| Formula | Space group | Theory | Remark | Magnetic moment per atom [μ_B/atom] |
|---|---|---|---|---|
| Mg$_{7}$FeO$_{16}$ | R-3 | r²SCAN | the magnetic order is undecided | 0.2 |
| SnCrSbO$_{6}$ | P4$_{2}$nm | r²SCAN+U | - | 0.0 |